Calculated properties

According to rev-vdW-DF2//r2SCAN+rVV10, HfI4 adsorbed on a full inhibitor layer of acetic acid (bound by AcOH + OH* → C2H3O2* + H2O; 6.7 per nm²) on amorphous HfO2 with 6.7 OH per 100 Å² of surface (1.19 nm² cell) (remark: not checked against measurements; one patch of a glass that a learned potential made) has an adsorption energy for molecular (undissociated) adsorption, negative if favourable of -1.45 eV.

At the ωB97M-V//r2SCAN+rVV10 level, (dimethylamino)trimethylsilane adsorbed on β-Si3N4(0001) with 6.0 Si-H and 6.0 NH per nm² (1.50 nm² cell) (remark: not checked against measurements) shows an adsorption energy for molecular (undissociated) adsorption, negative if favourable of -0.66 eV.

According to r2SCAN+rVV10, tetrakis(tert-butoxo)hafnium adsorbed on a full inhibitor layer of acetylacetone (enol) (bound by Hacac → C5H7O2* + ½ H2; 2.7 per nm²), less one molecule per cell, on bare W(110) slab (1.48 nm² cell) (remark: not checked against measurements) has an adsorption energy for molecular (undissociated) adsorption, negative if favourable of -1.08 eV.

At the rev-vdW-DF2//r2SCAN+rVV10 level, tricarbonyl(cycloheptatriene)molybdenum adsorbed on a full inhibitor layer of acetic acid (bound by AcOH → C2H3O2* + ½ H2; 5.6 per nm²), less one molecule per cell, on pristine (100) surface of TiN (1.78 nm² cell) (remark: not checked against measurements) shows an adsorption energy for molecular (undissociated) adsorption, negative if favourable of -0.86 eV.

According to r2SCAN+rVV10, bis(cyclopentadienyl)cobalt adsorbed on a full inhibitor layer of butanethiol (bound by BuSH → C4H9S* + ½ H2; 6.1 per nm²) on bare Cu(111) slab (1.48 nm² cell) (remark: not checked against measurements) has an adsorption energy for molecular (undissociated) adsorption, negative if favourable of -0.33 eV.

At the ωB97M-V//r2SCAN+rVV10 level, tricarbonyl(1,3-cyclohexadiene)ruthenium adsorbed on amorphous SiO2 with a methylated surface, used as a model of SiOCH, having 2.8 Si-CH3 and 1.4 OH per square nanometer (1.45 nm² cell) (remark: not checked against measurements; one patch of a glass that a learned potential made; the slab may have a lower form) shows an adsorption energy for molecular (undissociated) adsorption, negative if favourable of -0.70 eV.

At the r2SCAN+rVV10 level, tetraisopropoxohafnium adsorbed on a full inhibitor layer of aniline (bound by aniline → C6H6N* + ½ H2; 1.9 per nm²) on bare Ru(0001) slab (1.57 nm² cell) (remark: not checked against measurements) shows an adsorption energy for molecular (undissociated) adsorption, negative if favourable of -2.11 eV.

At the optB88-vdW//r2SCAN+rVV10 level, Mo(CO)6 adsorbed on a full inhibitor layer of butylphosphonic acid (bound by BuPO3H2 + OH* → PC4H10O3* + H2O; 5.4 per nm²), less one molecule per cell, on amorphous Al2O3 with 7.2 OH per nm² (1.11 nm² cell) (remark: not checked against measurements; one patch of a glass that a learned potential made; the reference layer relaxed to a lower form; the slab has a lower form) shows an adsorption energy for molecular (undissociated) adsorption, negative if favourable of -0.83 eV.